Computed values

We ran r²SCAN on YRh2Ge [P6_3/mmc] and found that its states at the Fermi level per eV per atom of its element (Y 4d) is 0.24, its states at the Fermi level per eV per atom of its element (Rh 4d) is 0.29, its states at the Fermi level per eV per atom of its element (Ge 4s) is 0.011 and its states at the Fermi level per eV per atom of its element (Ge 4p) is 0.28.
We ran r²SCAN on ScTiZnGa [F-43m] and found that its states at the Fermi level per eV per atom of its element (Sc 3d) is 0.43, its states at the Fermi level per eV per atom of its element (Ti 3d) is 0.81, its states at the Fermi level per eV per atom of its element (Zn 3d) is 0.005, its states at the Fermi level per eV per atom of its element (Ga 4s) is 0.022 and its states at the Fermi level per eV per atom of its element (Ga 4p) is 0.084.
When Gd3CoAl3Ge2 [P-62m] is calculated with r²SCAN, the states at the Fermi level per eV per atom of its element (Gd 5d) is 0.37, the states at the Fermi level per eV per atom of its element (Gd 4f) is 0.023, the states at the Fermi level per eV per atom of its element (Co 3d) is 0.34, the states at the Fermi level per eV per atom of its element (Al 3p) is 0.097, the states at the Fermi level per eV per atom of its element (Ge 4s) is 0.006 and the states at the Fermi level per eV per atom of its element (Ge 4p) is 0.076.
When SrCa2Pt2 [Cmc2_1] is calculated with r²SCAN, the states at the Fermi level per eV per atom of its element (Sr 4d) is 0.19, the states at the Fermi level per eV per atom of its element (Ca 3d) is 0.16 and the states at the Fermi level per eV per atom of its element (Pt 5d) is 0.053.